Calculated properties

With r2SCAN+rVV10, we obtain for NiAuO2(NO3) (P63/m) a maximum local magnetic moment of 1.68 Bohr magnetons, a saturation magnetic polarisation J_s of 0.00 T and a lowest energy among non-FM spin configurations, referenced to FM of -31 meV per magnetic atom.
Calculations on gadolinium indium oxide (GdIn2O4) (P2_1/m) with r2SCAN meta-GGA (remark: the magnetic order is undecided) yield a maximum local magnetic moment of 6.86 Bohr magnetons, a saturation magnetic polarisation J_s of 0.00 T, a spin polarization ratio at the Fermi energy (absolute value) of 0.00 % and a lowest energy among non-FM spin configurations, referenced to FM of -3 meV per magnetic atom.
Calculations on CaMnO(SeO3) (P-1) with r2SCAN+U yield a maximum local magnetic moment of 3.99 Bohr magnetons, a saturation magnetic polarisation J_s of 0.00 T and a lowest energy among non-FM spin configurations, referenced to FM of -71 meV per magnetic atom.
With r2SCAN meta-GGA, we obtain for YCr2Fe2Al8 intermetallic (Fmmm) a maximum local magnetic moment of 2.85 Bohr magnetons, a saturation magnetic polarisation J_s of 0.23 T, a spin polarization ratio at the Fermi energy (absolute value) of 20 % and a lowest energy among non-FM spin configurations, referenced to FM of -130 meV per magnetic atom.
Calculations on In3O5 (Cmcm) with r2SCAN meta-GGA yield a maximum local magnetic moment of 0.42 Bohr magnetons, a saturation magnetic polarisation J_s of 0.00 T and a lowest energy among non-FM spin configurations, referenced to FM of -1 meV per magnetic atom.
Calculations on NiPd2Zn intermetallic (P4/mmm) with r2SCAN meta-GGA yield a maximum local magnetic moment of 0.84 Bohr magnetons, a saturation magnetic polarisation J_s of 0.00 T, a spin polarization ratio at the Fermi energy (absolute value) of 0.00 % and a lowest energy among non-FM spin configurations, referenced to FM of -24 meV per magnetic atom.
Calculations on copper manganese titanium oxide (Cu2MnTiO6) (P2/m) with r2SCAN+U (remark: the magnetic order is undecided) yield a maximum local magnetic moment of 2.59 Bohr magnetons, a saturation magnetic polarisation J_s of 0.00 T, a spin polarization ratio at the Fermi energy (absolute value) of 40 % and a lowest energy among non-FM spin configurations, referenced to FM of -11 meV per magnetic atom.
Calculations on YNiO(BO3) (Pnma) with r2SCAN+U (remark: the magnetic order is undecided) yield a maximum local magnetic moment of 1.69 Bohr magnetons, a saturation magnetic polarisation J_s of 0.00 T and a lowest energy among non-FM spin configurations, referenced to FM of 0.0 meV per magnetic atom.